Simulation summary

compound; case; functional; remark; result
freestanding HfO2 membrane with (110) faces and 6 cation layers, derived from the tetragonal P42/nmc polymorph; indexed on a 3.6 × 3.6 × 5.2 Å cell, bare, held to its symmetry; r²SCAN+rVV10; "not checked against measurements; keeps its phase only while its symmetry is held; the k-mesh can miss a band edge"; "ionisation energy (mean of both faces) 7.50 eV; electron affinity (mean of both faces) 3.59 eV; computed band gap (counting any surface states) 3.91 eV"
freestanding (101)-oriented ZrO2 thin film 6 cation layers thick, cut from the ferroelectric orthorhombic Pca2_1 phase; polar axis c, with 1 × (OH⁻ added on the positive face and H⁺ added on the negative face) per 37 Å² cell; r²SCAN+rVV10; "not checked against measurements; sensitive to the arrangement of H; the k-mesh can miss a band edge"; "ionisation energy (polarization's positive face) 6.15 eV; ionisation energy (polarization's negative face) 6.16 eV; electron affinity (polarization's positive face) 2.05 eV; electron affinity (polarization's negative face) 2.07 eV; computed band gap (counting any surface states) 4.10 eV"